Formula  Space group  System  Functional  Ionization energy [eV]
(001) Ag5InF8 surface  C2/m  terminated by a half layer of Ag, with F beneath, from the bulk band edges  r²SCAN  6.46